When the vacancy-Hf pair (Va$_{Al}$–Hf$_{Al}$) in theta-aluminum oxide (ground-state configuration along the migration path) is calculated with HSE06 hybrid DFT (remark: a rival form or path lies close; not checked against measurements), the lowest principal value of the elastic dipole (positive if it expands the crystal) (charge -2, Fermi level at the valence band top) is 5.2 eV, the middle principal value of the elastic dipole (positive if it expands the crystal) (charge -2, Fermi level at the valence band top) is 13.1 eV and the highest principal value of the elastic dipole (positive if it expands the crystal) (charge -2, Fermi level at the valence band top) is 23.5 eV.

When Lu on Hf's site next to Si on Hf's site in monoclinic HfO2 (space group P21/c) (in its lowest form at each charge) is calculated with r2SCAN meta-GGA (remark: not checked against measurements), the lowest principal value of the elastic dipole (positive if it expands the crystal) (charge -1, Fermi level at the valence band top) is -9.5 eV, the middle principal value of the elastic dipole (positive if it expands the crystal) (charge -1, Fermi level at the valence band top) is 9.4 eV and the highest principal value of the elastic dipole (positive if it expands the crystal) (charge -1, Fermi level at the valence band top) is 13.9 eV.

When the Be-B pair (Be$_{Ga}$–B$_{Ga}$) in alpha-gallium(III) nitride (lowest formation energy configuration for each q) is calculated with r2SCAN meta-GGA (remark: the pair may not be bound; not checked against measurements), the lowest principal value of the elastic dipole (positive if it expands the crystal) (charge -1, Fermi level at the valence band top) is -26.4 eV, the middle principal value of the elastic dipole (positive if it expands the crystal) (charge -1, Fermi level at the valence band top) is -25.4 eV and the highest principal value of the elastic dipole (positive if it expands the crystal) (charge -1, Fermi level at the valence band top) is -21.1 eV.

When the N-N pair (N$_{C}$–N$_{C}$) in 4H-silicon carbide (lowest formation energy configuration for each q) is calculated with DD-r2SCAN (remark: not checked against measurements), the lowest principal value of the elastic dipole (positive if it expands the crystal) (charge 0) is -8.3 eV, the middle principal value of the elastic dipole (positive if it expands the crystal) (charge 0) is -4.0 eV and the highest principal value of the elastic dipole (positive if it expands the crystal) (charge 0) is 9.1 eV.

When the Sr-Cl pair (Sr$_{Zr}$–Cl$_{O}$) in baddeleyite (zirconium dioxide) (lowest formation energy configuration for each q) is calculated with DD-r2SCAN (remark: the supercell may bias an open shell's anisotropy; unreliable, as a carrier is only weakly bound; not checked against measurements), the lowest principal value of the elastic dipole (positive if it expands the crystal) (charge -2, Fermi level at the valence band top) is 13.4 eV, the middle principal value of the elastic dipole (positive if it expands the crystal) (charge -2, Fermi level at the valence band top) is 29.5 eV and the highest principal value of the elastic dipole (positive if it expands the crystal) (charge -2, Fermi level at the valence band top) is 38.2 eV.